compound & system & theory & remark & internuclear distance of the carbon-hydrogen bond [Å] & length of the C–C bond [Å] & z coordinate relative to the highest non-hydrogen atom of the slab without adsorbate [Å] \\
\hline
SiO2(101) (α-cristobalite, single SiOH: 4.9 nm⁻²) & C atom (in C9H21HfO3; bonded to 3 H and C; one of 6 alike) of the adsorbed product of the step O-H* + Hf(OiPr)4 → O-Hf(OiPr)3* + iPrOH, coverage 0.61 per nm² & r2SCAN+rVV10 & the product may have lower forms & 1.09 & 1.52 & 3.5 \\